DFT results

compound	space group	system	theory	remark	workfunction [eV]
La2Sn	P6_3/mmc, #194	(10-10)-oriented surface, slab thickness = 19.7 Å	r²SCAN	-	3.16
LaPd2Sb2	P4/nmm, #129	(100)-oriented surface, slab thickness = 9.4 Å	GGA-PBE	-	4.10
Ni2MnIn	Fm-3m	(110) surface, 6.3 Å film	GGA-PBEsol	-	4.68
TiCu	-	film with its surfaces parallel to the (001) planes, ~12 Å thick, outermost Ti replaced by Ni	GGA-PBEsol	-	4.28
MoO3	-	P-for-O substitution (site 1 of 3) in a sheet, 16.7% P doping	LDA	doubtful	7.54
Hf2Si	-	film with its surfaces parallel to the (101) planes, ~10 Å thick, outermost Si replaced by Ga	GGA-PBE	-	3.30
ZrTiSi2	Pmn21	(100) surface, 3.7 Å film	GGA-PBEsol	-	4.10
Mn2AlSb	-	(100) film, about 10 Å thick (on the ordered crystal's own axes), with Bi for the outermost Sb	GGA-PBE	-	4.03